Computed values

Calculations on C_Si–H complex near the SiO2/4H-SiC(11-20) interface (6.8 Å from interface 1, 4H-SiC side) with r²SCAN (remark: one site in one model; shallow levels aren't counted) yield a q(EF = E_VBM), 4H-SiC of 1 e and a stable defect charge in the n-type limit (EF = E_CBM) of 4H-SiC of -1 e.